gas-phase silyl group transfer between Co(CH2CHCH2)(CO)3 and SiHCl3 producing Co(SiCl3)(CO)3 and CH3CHCH2 | transition-state theory with Eckart tunneling on ωB97M-V//ωB97X-D3(BJ) (remark: not checked against measurements; part of the path wasn't followed, so the barrier may be higher) | base-10 logarithm of the limiting high-pressure rate constant k∞ in cm³ molecule⁻¹ s⁻¹ at 100 °C -24.4 | base-10 logarithm of the limiting high-pressure rate constant k∞ in cm³ molecule⁻¹ s⁻¹ at 200 °C -22.5 | base-10 logarithm of the limiting high-pressure rate constant k∞ in cm³ molecule⁻¹ s⁻¹ at 300 °C -21.1 | base-10 logarithm of the limiting high-pressure rate constant k∞ in cm³ molecule⁻¹ s⁻¹ at 400 °C -20.2
gas-phase reaction of Pt(CH3)2(cod) with SiHCl3 giving Pt(SiCl3)(CH3)(cod) and CH4, cod: 1,5-cyclooctadiene | transition-state theory with Eckart tunneling on PBE0-D3(BJ)//ωB97X-D3(BJ) (remark: not checked against measurements) | base-10 logarithm of the limiting high-pressure rate constant k∞ in cm³ molecule⁻¹ s⁻¹ at 100 °C -23.4 | base-10 logarithm of the limiting high-pressure rate constant k∞ in cm³ molecule⁻¹ s⁻¹ at 200 °C -21.9 | base-10 logarithm of the limiting high-pressure rate constant k∞ in cm³ molecule⁻¹ s⁻¹ at 300 °C -20.8 | base-10 logarithm of the limiting high-pressure rate constant k∞ in cm³ molecule⁻¹ s⁻¹ at 400 °C -20.1
vapor-phase conversion of HfI4 and SiCl4 into HfClI3 and SiCl3I by exchange of ligands | transition-state theory with Eckart tunneling on PW6B95-D3(BJ)//ωB97X-D3(BJ) (remark: not checked against measurements) | base-10 logarithm of the limiting high-pressure rate constant k∞ in cm³ molecule⁻¹ s⁻¹ at 100 °C -27.8 | base-10 logarithm of the limiting high-pressure rate constant k∞ in cm³ molecule⁻¹ s⁻¹ at 200 °C -25.0 | base-10 logarithm of the limiting high-pressure rate constant k∞ in cm³ molecule⁻¹ s⁻¹ at 300 °C -23.1 | base-10 logarithm of the limiting high-pressure rate constant k∞ in cm³ molecule⁻¹ s⁻¹ at 400 °C -21.8
gas-phase silylation Co(Me-amd)2 + SiH4 → Co(Me-amd)(SiH3) + HMe-amd, HMe-amd: N,N'-dimethylacetamidine, Me-amd: N,N'-dimethylacetamidinate | transition-state theory with Eckart tunneling on PBE0-D3(BJ)//ωB97X-D3(BJ) (remark: not checked against measurements) | base-10 logarithm of the limiting high-pressure rate constant k∞ in cm³ molecule⁻¹ s⁻¹ at 100 °C -21.8 | base-10 logarithm of the limiting high-pressure rate constant k∞ in cm³ molecule⁻¹ s⁻¹ at 200 °C -19.7 | base-10 logarithm of the limiting high-pressure rate constant k∞ in cm³ molecule⁻¹ s⁻¹ at 300 °C -18.4 | base-10 logarithm of the limiting high-pressure rate constant k∞ in cm³ molecule⁻¹ s⁻¹ at 400 °C -17.4
homogeneous gas-phase protolytic reaction between SiHCl(OH)2 and H2O producing SiH(OH)3 and HCl | transition-state theory with Eckart tunneling on PBE0-D3(BJ)//ωB97X-D3(BJ) (remark: the same calculation in ωB97M-V missed its lab check on rates) | base-10 logarithm of the limiting high-pressure rate constant k∞ in cm³ molecule⁻¹ s⁻¹ at 100 °C -22.8 | base-10 logarithm of the limiting high-pressure rate constant k∞ in cm³ molecule⁻¹ s⁻¹ at 200 °C -21.0 | base-10 logarithm of the limiting high-pressure rate constant k∞ in cm³ molecule⁻¹ s⁻¹ at 300 °C -19.8 | base-10 logarithm of the limiting high-pressure rate constant k∞ in cm³ molecule⁻¹ s⁻¹ at 400 °C -19.0
vapor-phase conversion of BCl(CH3)2 and Al(CH3)3 into B(CH3)3 and Al(CH3)2Cl by exchange of ligands | transition-state theory with Eckart tunneling on PBE0-D3(BJ)//ωB97X-D3(BJ) (remark: not checked against measurements; overstated, as the saddle lies below the reactants) | base-10 logarithm of the limiting high-pressure rate constant k∞ in cm³ molecule⁻¹ s⁻¹ at 100 °C -12.8 | base-10 logarithm of the limiting high-pressure rate constant k∞ in cm³ molecule⁻¹ s⁻¹ at 200 °C -13.3 | base-10 logarithm of the limiting high-pressure rate constant k∞ in cm³ molecule⁻¹ s⁻¹ at 300 °C -13.6 | base-10 logarithm of the limiting high-pressure rate constant k∞ in cm³ molecule⁻¹ s⁻¹ at 400 °C -13.7
homogeneous gas-phase protolytic reaction between SiHCl3 and (CH3)3CNH2 producing SiHCl2NHC(CH3)3 and HCl | transition-state theory with Eckart tunneling on r2SCAN-D4//ωB97X-D3(BJ) (remark: the same calculation in ωB97M-V missed its lab check on rates) | base-10 logarithm of the limiting high-pressure rate constant k∞ in cm³ molecule⁻¹ s⁻¹ at 100 °C -19.2 | base-10 logarithm of the limiting high-pressure rate constant k∞ in cm³ molecule⁻¹ s⁻¹ at 200 °C -18.5 | base-10 logarithm of the limiting high-pressure rate constant k∞ in cm³ molecule⁻¹ s⁻¹ at 300 °C -18.0 | base-10 logarithm of the limiting high-pressure rate constant k∞ in cm³ molecule⁻¹ s⁻¹ at 400 °C -17.6
vapor-phase conversion of MoBr4 into MoH(CH3)Br4 via CH4 oxidative addition | transition-state theory with Eckart tunneling on PBE0-D3(BJ)//ωB97X-D3(BJ) (remark: the same calculation in ωB97M-V missed its lab check on rates; needs a change of spin, so may be far slower; may be far slower at low pressure) | log10 k_HPL (singlet pathway, T = 100 °C, k in cm³/molecule/s) -42.3 | log10 k_HPL (singlet pathway, T = 200 °C, k in cm³/molecule/s) -36.0 | log10 k_HPL (singlet pathway, T = 300 °C, k in cm³/molecule/s) -31.9 | log10 k_HPL (singlet pathway, T = 400 °C, k in cm³/molecule/s) -28.9
gas-phase silyl group transfer between SnCl2 and SiHCl3 producing Sn(SiCl3)Cl and HCl | transition-state theory with Eckart tunneling on PW6B95-D3(BJ)//ωB97X-D3(BJ) (remark: not checked against measurements) | base-10 logarithm of the limiting high-pressure rate constant k∞ in cm³ molecule⁻¹ s⁻¹ at 100 °C -32.3 | base-10 logarithm of the limiting high-pressure rate constant k∞ in cm³ molecule⁻¹ s⁻¹ at 200 °C -28.6 | base-10 logarithm of the limiting high-pressure rate constant k∞ in cm³ molecule⁻¹ s⁻¹ at 300 °C -26.1 | base-10 logarithm of the limiting high-pressure rate constant k∞ in cm³ molecule⁻¹ s⁻¹ at 400 °C -24.4
the gas-phase abstraction Ga(CH3)3 + NH2 → Ga(CH2)(CH3)2 + NH3 | transition-state theory with Eckart tunneling on CCSD(T)//ωB97X-D3(BJ) (remark: this method's rates of abstraction were about tenfold off measurements; its basis overbinds saddles with such heavy atoms, so the barrier is probably too low) | base-10 logarithm of the limiting high-pressure rate constant k∞ in cm³ molecule⁻¹ s⁻¹ at 100 °C -15.6 | base-10 logarithm of the limiting high-pressure rate constant k∞ in cm³ molecule⁻¹ s⁻¹ at 200 °C -15.1 | base-10 logarithm of the limiting high-pressure rate constant k∞ in cm³ molecule⁻¹ s⁻¹ at 300 °C -14.7 | base-10 logarithm of the limiting high-pressure rate constant k∞ in cm³ molecule⁻¹ s⁻¹ at 400 °C -14.4
the gas-phase ligand exchange TaH2(CH3)Cl2 + SiH4 → TaH3Cl2 + SiH3CH3 | transition-state theory with Eckart tunneling on ωB97M-V//ωB97X-D3(BJ) (remark: not checked against measurements) | base-10 logarithm of the limiting high-pressure rate constant k∞ in cm³ molecule⁻¹ s⁻¹ at 100 °C -26.3 | base-10 logarithm of the limiting high-pressure rate constant k∞ in cm³ molecule⁻¹ s⁻¹ at 200 °C -23.7 | base-10 logarithm of the limiting high-pressure rate constant k∞ in cm³ molecule⁻¹ s⁻¹ at 300 °C -22.0 | base-10 logarithm of the limiting high-pressure rate constant k∞ in cm³ molecule⁻¹ s⁻¹ at 400 °C -20.8
the gas-phase protolysis Ti(N(CH3)2)3Cp + HI → Ti(N(CH3)2)3I + CpH | transition-state theory with Eckart tunneling on PBE0-D3(BJ)//ωB97X-D3(BJ) (remark: the same calculation in ωB97M-V missed its lab check on rates; a far lower saddle may exist) | base-10 logarithm of the limiting high-pressure rate constant k∞ in cm³ molecule⁻¹ s⁻¹ at 100 °C -25.9 | base-10 logarithm of the limiting high-pressure rate constant k∞ in cm³ molecule⁻¹ s⁻¹ at 200 °C -23.4 | base-10 logarithm of the limiting high-pressure rate constant k∞ in cm³ molecule⁻¹ s⁻¹ at 300 °C -21.8 | base-10 logarithm of the limiting high-pressure rate constant k∞ in cm³ molecule⁻¹ s⁻¹ at 400 °C -20.6